DFT results

[MS1] Mn1 Sc1 Se3 (Pnma): total magnetic moment per atom = 0.80 Bohr magnetons per atom
[hybrid DFT (HSE06)] Al1 Na1 O4 Si1 (I-4): calculated minimum direct band gap = 6.706 eV
[DFT (r2SCAN)] Hf4Co2Cu (R-3m), -2.4% uniaxial strain along [0001]: lattice parameter a = 4.469 angstrom, c = 20.77 angstrom, theoretical density = 12.42 g/cm³, nearest-neighbor distance averaged over all atoms = 2.600 angstrom, shortest Co–neighbor distance in the first coordination shell = 2.542 angstrom, distance from cobalt to the furthest atom in its first coordination sphere = 3.081 angstrom
[DFT (PBEsol)] CoGe2 (I4/mcm): V/N = 13.5 Å^3/atom
[rev-vdW-DF2] Cl2 N3 P1 S1 Se1 (P-1), at the lattice parameters of VSeSN3Cl2: calculated bandgap energy = 0.43 eV
[HSEsol] Cu4ZnCdSn2S8 (C2), +1% biaxial strain in the (001) plane: calculated minimum direct band gap = 1.243 eV
[hybrid DFT (HSE06)] Ag4 Al1 Ga1 Y6 (C2/m), +1.6% biaxial strain parallel to (010): V/N = 24.4 Å^3/atom
[PET-MAD-S 1.6+D3(BJ) (machine-learned potential)] C2H5F6N2Bi (P21/c): lowest zone-centre optic mode frequency (negative when imaginary) = 32.10 cm^-1